Calculated properties

InGaZnO₄ in the amorphous state, O atom (bonded to 1 In, 1 Ga and 1 Zn; 3.72 Å from the defect) at interstitial H (charge +1; as a hydroxyl; nearest metals Ga at 2.4 Å, Ga at 2.6 Å, In at 2.7 Å, In at 2.8 Å and In at 2.8 Å)
functional: HSE06 on r²SCAN geometries
remark: such values missed their lab check; a learned potential made the glass
¹⁷O quadrupolar coupling constant C_Q: 4.78 MHz